{"formula": "Mg₂Fe₃SbO₉", "sg": "No. 193", "case": "(0001)-oriented surface", "xc": "r²SCAN+U", "remark": "may be polar", "specific surface energy [J m-2]": 1.43}
{"formula": "SrInGaO₄", "sg": "No. 2", "xc": "r²SCAN", "net magnetic moment μ [μB/atom]": 0.00}